CsCl-type YCu, at the r2SCAN equilibrium geometry by r2SCAN+SOC + Boltzmann transport with a constant mean free path (remark: the same calculation in r2SCAN missed its lab check) → ordinary weak-field Hall coefficient at 295 K (negative if electron-like) 1.18 ×10⁻¹⁰ m³/C
diamond cubic Si in Fd-3m, Ta on Si's site, charge +1, Ta relaxed off the site, no free-carrier scattering, 1e20 defects/cm³ by r2SCAN + T-matrix and Boltzmann transport (remark: this method missed its lab check on dopants that give free carriers) → mean phonon-defect scattering rate (1 THz) 1.4 ns⁻¹, mean phonon-defect scattering rate (1.5 THz) 15 ns⁻¹, mean phonon-defect scattering rate (2 THz) 340 ns⁻¹, mean phonon-defect scattering rate (3 THz) 170 ns⁻¹, mean phonon-defect scattering rate (4 THz) 170 ns⁻¹, mean phonon-defect scattering rate (6 THz) 150 ns⁻¹
electron-impact cracking of Rh(O2CH)3 gas to Rh(O2CH)2⁺ + O2CH + 2e⁻ by r2SCAN-D4//ωB97X-D3(BJ) (remark: not checked against measurements; a ground state's spin is unsure) → thermochemical threshold energy at 0 K 12.08 eV
molybdenum in No. 229, O atoms randomly occupying interstitial sites, mean over directions with stationary atoms, 3.0 defects for every 100 sites of the host lattice by PBEsol + Kubo-Greenwood (remark: not checked against measurements) → residual resistivity 21.9 μΩ cm, residual resistivity per defect concentration 7.3 μΩ cm per % of sites
CoCl2 (10-14), reaction Co* + DME(g) → Co(DME)* (DME = 1,2-dimethoxyethane) at a top Co atom (originally bonded to 5 Cl), simulation cell with a 1.49 nm² cross-section parallel to the surface by RPBE//r2SCAN+rVV10 (remark: not checked against measurements) → reaction energy of the ligand's uptake 0.27 eV
α-AlF3(01-12) with a single AlF3 ad-unit, reaction Al(C2H5)* + 2 F* → AlF2(C2H5)(g) at the added Al atom (originally bonded to 5 F), simulation cell with a 1.92 nm² cross-section parallel to the surface by r2SCAN+rVV10 (remark: not checked against measurements) → desorption energy of the etch product 3.42 eV
solid In(iPr-amd)2Cl, molecular crystal, space group C2/c, Z = 2 in the primitive cell by rev-vdW-DF2 → density 1.431 g/cm³, lattice constant along the unique axis 13.029 Å, lowest optical phonon wavenumber at Γ 27 cm-1
the reaction NH3* + Br* → NH2* + HBr* on N-terminated ε-TaN(10-11) by r2SCAN+rVV10//rev-vdW-DF2 (remark: not checked against measurements) → reaction energy (each species adsorbed separately) 1.63 eV
conversion of adsorbed NbI5 and adsorbed SiCl3 into adsorbed NbI4 and adsorbed SiCl3I on Si-terminated NbSi2(10-12) by RPBE//rev-vdW-DF2 (remark: further bonds break past the saddle) → activation barrier from the separately adsorbed reactants 0.74 eV
gas-phase dissociative electron attachment e⁻ + AsH2(OMe) → AsH2 + OCH3⁻ by B2GP-PLYP-D3(BJ)//ωB97X-D3(BJ) (remark: not checked against measurements) → thermochemical threshold energy at 0 K 1.33 eV
wurtzite AlN with 4.17% Be and 4.17% Hf on the cation sublattice, fully relaxed Al44Be2Hf2N48 supercell, one special quasi-random structure by DFT-HSE06 → static permittivity perpendicular to c (at fixed strain) 8.16, static permittivity along c (at fixed strain) 9.85
CH3CH2C* → CH3CHC* + H* on N/Ti-terminated TiN(100) by rev-vdW-DF2 (remark: this method missed its lab check) → activation barrier from the adsorbed reactant 0.95 eV
amorphous In-Ga oxide (In:Ga = 1:5), O atom (of those within 4 Å) whose 1s level changes most at an O vacancy holding one H (charge +1) by LAK ΔSCF on r2SCAN geometries (remark: not checked against measurements; a learned potential made the glass; some sites include a lasting rearrangement of the glass) → scatter (1σ) of the core-level O 1s binding-energy shift (over 6 sites) 0.41 eV
B4 zinc monoxide, gallium at the zinc position, most favourable atomic arrangement for each defect charge by DFT-HSE06 (remark: not checked against measurements) → change in formation energy at a hydrostatic volume change of -1.5% (charge +1, Fermi level at the valence band top) 12 meV, change in formation energy at a hydrostatic volume change of +1.5% (charge +1, Fermi level at the valence band top) -12 meV, change in formation energy at -2% biaxial strain in the (001) plane (charge +1, Fermi level at the valence band top) 50 meV, change in formation energy at +2% biaxial strain in the (001) plane (charge +1, Fermi level at the valence band top) -44 meV, change in formation energy at -1% strain under uniaxial stress along [100] (charge +1, Fermi level at the valence band top) 24 meV, change in formation energy at +1% strain under uniaxial stress along [100] (charge +1, Fermi level at the valence band top) 10 meV
the reaction Al(EtCp)Cl2* → Al(EtCp)Cl* + Cl* on Al/Co-terminated CoAl(110) by rev-vdW-DF2 (remark: this method missed its lab check) → activation barrier from the adsorbed reactant 0.08 eV, energy of the transition state relative to the gas-phase reactant -3.16 eV
layered hexagonal (held flat) AlN with Zn on 8.33% of the cation sites and Si on 8.33% of the cation sites, stress-free, one quasi-random Al40Zn4Si4N48 cell by r2SCAN+rVV10 → mean Bader charge of Al 2.53 e, mean Bader charge of Zn 1.16 e, mean Bader charge of Si 3.16 e, mean Bader charge of N -2.46 e